{"compound": "S-decorated O vacancy near the interface of amorphous SiO2 on amorphous InGaZnO4", "system": "6.4 Å into the a-InGaZnO4 from interface 1", "method": "TASK", "remark": "one site in one model; one charge is only metastable; the glass itself may hold the carrier; the same calculation in HSE06 missed its lab check", "transition level above valence band of amorphous InGaZnO4 (+1/0) [eV]": -0.13}